DFT results

compound	system	theory	remark	result
pristine Co(0001)	ordered monolayer of the carboxylic acid C12H24O2 (R-COOH → RCOO* + ½ H2, R = undecyl), coverage 3.81 molecules nm⁻², 1 per surface cell	optB88-vdW on rev-vdW-DF2 geometries	not checked against measurements	reaction energy per molecule (from the uncoated surface and the gas, negative if favourable) -2.32 eV
OH-terminated amorphous HfO2 (6.7 OH nm⁻²)	RuO4 adsorbed, 1.19 nm² supercell, gas pressure 10 Pa	transition-state theory on HSE06-D3(BJ)//r2SCAN+rVV10	not checked against measurements; a structure isn't fully relaxed; one patch of a glass that a learned potential made	log10 of the equilibrium fractional coverage by the intact molecule, ignoring reactions (250 °C) -5.3